Calculated properties

r²SCAN-D4//ωB97X-D3(BJ) predicts that the gas-phase dissociative electron attachment e⁻ + SiF3(hfac) → SiF2(hfac)⁻ + F (hfac: hexafluoroacetylacetonato) (remark: not checked against measurements) has a thermodynamic threshold energy at 0 K of 2.23 eV.
PBE0-D3(BJ)//ωB97X-D3(BJ) gives the gas-phase dissociative electron attachment e⁻ + HfCpH2 → HfCpH⁻ + H (remark: not checked against measurements) a thermodynamic threshold energy at 0 K of 2.70 eV.
ωB97M-V//ωB97X-D3(BJ) predicts that the gas-phase dissociative ionization e⁻ + InMe2(OSiH3) → InMe2 + SiH3O⁺ (rearranged) + 2 e⁻ (remark: not checked against measurements) has a thermodynamic threshold energy at 0 K of 10.42 eV.
B2GP-PLYP-D3(BJ)//ωB97X-D3(BJ) gives the gas-phase dissociative ionization e⁻ + CuCp(OH2) → CuCp⁺ + H2O + 2 e⁻ (remark: not checked against measurements) a thermodynamic threshold energy at 0 K of 8.47 eV.